Computed values

We ran HSE06 on the (010) surface of ordered PbS0.8Te0.2 [C2/m, No. 12] (8.6 Å film) and found that its ionization energy is 5.1 eV.
When C substituting for N (next to 2 Hf and 4 Sc) in HfSc3N4 [Pm-3m] (1 in 16) is calculated with PBE, the substitution energy is 2.2 eV.
We ran PBE on the (10-10) surface of C3NbTa2 [P-3m1, No. 164] (8.1 Å film) (remark: doubtful: it includes the strain energy of another functional's geometry) and found that its surface energy is 3.4 J/m2.
When GaInS3 [C2/m, No. 12] is calculated with r²SCAN (remark: doubtful), the hole mass (harmonic mean over directions) is 1.021 m_e.
We ran PBE+U on the (100) surface of Cu3InO2 [P2, No. 3] (13.7 Å film) (remark: doubtful: it includes the strain energy of another functional's geometry) and found that its surface energy is 0.5 J/m2.
We ran LDA on the (010) surface of Al4TaTi [Amm2, No. 38] (3.9 Å film) and found that its density of states within about 0.2 eV of the Fermi level is 0.718 states/eV per atom.
When NbO4Ti [I-4m2, No. 119] is calculated with PBEsol, the net moment is 0.1 μB/atom.
When the (11-20) surface of wurtzite InN [P63mc] (10.7 Å film) is calculated with PBEsol+D3, the electron affinity is 4.9 eV. Experiment gives InN (P63mc) an electron affinity of 5.8 eV.
We ran optB88-vdW on ordered Hf0.75Zr0.25O2 [I-42m, No. 121] (remark: doubtful) and found that its hole mass (harmonic mean over directions) is 1.221 m_e.
We ran PBEsol on the (001) surface of ordered Hf0.2Ti0.8N [Immm, No. 71] (7.6 Å film) and found that its work function is 3.1 eV.
We ran PBEsol on the neutral oxygen vacancy (V_O) (next to 1 Ti) in Ba3O9Ti2Zr [Cmm2, No. 35] (30-atom cell) and found that its largest shift of a host atom is 0.303 Å.
We ran PET-OMat-S (machine-learned potential) on Hf2TiSe6 [R-3] (remark: doubtful: it includes the strain energy of another functional's geometry) and found that its energy of formation is -1.2 eV/atom.
We ran LDA on the (11-20) surface of N2TaW [P-6m2, No. 187] (4.4 Å film) and found that its work function is 4.1 eV.
When IrLaP [I41md, No. 109] is calculated with PBEsol, the energy of formation is -1.2 eV/atom.
We ran PBEsol on the (110) surface of rock-salt LaTe [Fm-3m, No. 225] (13.6 Å film) and found that its calculated band gap is 0.0 eV. Experiment gives bulk LaTe (NaCl type, Fm-3m) a band gap of 0 eV (a metal, no gap).
We ran PBE on the (110) surface of zinc-blende Si0.5Sn0.5 (10.6 Å film, hydrogen-capped) and found that its ionization energy is 4.5 eV.
When ordered In0.75Al0.125Ga0.125N [Cm, No. 8] is calculated with SevenNet-l3i5 (machine-learned potential), the volume is 15 Å³/atom.
When the (11-20) surface of CSi3 [P3m1, No. 156] (8.4 Å film) is calculated with r²SCAN, the calculated smallest direct gap is 0.601 eV.
We ran PBE0@PBE on the (110) surface of zinc-blende InP (12.6 Å film) and found that its calculated smallest direct gap is 2.214 eV. In experiments on bulk InP (zinc blende, F-43m), the band gap is 1.34 eV (300 K).
When ordered Sn0.5Ge0.5Bi2Se4 [Cm, No. 8] is calculated with PET-OMAD-S+D3(BJ) (machine-learned potential), the volume is 26 Å³/atom.
We ran HSE06@PBE on the (11-20) surface of ordered Sn0.25Si0.75 [R3m, No. 160] (8.1 Å film, hydrogen-capped) and found that its calculated band gap is 1.8 eV.
We ran TPSS on the neutral aluminum vacancy (V_Al) (next to 8 Al and 5 Ni) in Al5Ni2 [C2/m, No. 12] (28-atom cell, Ni-rich) (remark: doubtful: it includes the strain energy of another functional's geometry) and found that its defect formation energy is 0.6 eV.
When ordered WS1.5Se0.5 [Cm, No. 8] is calculated with HSE06, the calculated smallest direct gap is 2.122 eV.
When nickeline (AsNi) [P63/mmc, No. 194] is calculated with PW91, the density of states within about 0.4 eV of the Fermi level is 0.562 states/eV per atom.
When geikielite (MgTiO3) [R-3] is calculated with PBEsol, the static permittivity is 19. As measured, it has a static permittivity of 17.3 (ceramic, microwave, near 10 GHz; sintered at 1350 C from mechanically activated powder).
When a sheet of PbBr2 [Pnma] (1 layer) is calculated with LDA, the electron affinity is 4.6 eV.
When Cu4NaOS3 [P3m1, No. 156] is calculated with WC (remark: doubtful: it includes the strain energy of another functional's geometry), the energy of mixing from NaCu4S4 and NaCu4O4 in the P-3m1 structure is 36.86 meV/atom.
When the (001) surface of NbO4Y [P2/c, No. 13] (5.3 Å film) is calculated with MACE-MPA-0+D3(BJ) (machine-learned potential), the surface energy is 1.0 J/m2.
We ran rev-vdW-DF2 on Bi substituting for Sn in alpha-SnO [P4/nmm] (1 in 16) and found that its density of states within about 0.4 eV of the Fermi level is 0.094 states/eV per atom.
When the (110) surface of Se4SnTi [Imma, No. 74] (5.3 Å film) is calculated with r²SCAN, the ionization energy is 5.9 eV.
When a sheet of HfSSe [P3m1] (1 layer) is calculated with r²SCAN (remark: doubtful), the ionization energy is 6.1 eV.
When ordered InP0.5As0.5 [Pmn21, No. 31] is calculated with PBEsol (remark: doubtful: the gap is so narrow that the bands may be crossed or inverted), the calculated band gap is 0.1 eV.